Computed values

gaseous HfMeF2, name: difluoro(methyl)hafnium by binary-encounter-Bethe (BEB) theory on Hartree-Fock orbitals with an ωB97M-V threshold (remark: not checked against measurements; Hartree-Fock's electronic state may differ from DFT's) -> total electron-impact ionization cross section at the peak 8.77 Å², electron kinetic energy at the ionisation cross-section peak (E_peak) 86 eV
InGaZnO4 in the amorphous state, O atom (bonded to 2 In and 1 Zn; 2.86 Å from the defect) at an O vacancy (charge +2; the missing O was bonded to 1 In, 1 Ga and 1 Zn; nearest metals Zn at 2.0 Å, Ga at 2.3 Å, In at 2.5 Å, Ga at 3.1 Å and Ga at 3.3 Å) by LAK on r2SCAN geometries (remark: such values missed their lab check; a learned potential made the glass) -> nuclear quadrupole coupling constant C_Q of ¹⁷O 4.30 MHz